Calculated properties

Ni3Ru3MoTi in P4mm, no. 99 by PBEsol (remark: without LO-TO splitting) → ω_max(Γ) 256 1/cm
CoMo4P in I422, no. 97 by PBEsol (remark: without LO-TO splitting) → ω_max(Γ) 399 1/cm
ZrSc2N in Immm, no. 71 by PET-OMAD-S (machine-learned potential) (remark: without LO-TO splitting) → ω_max(Γ) 528 1/cm
CdMgBa in P-6m2, no. 187 by r²SCAN (remark: without LO-TO splitting) → ω_max(Γ) 173 1/cm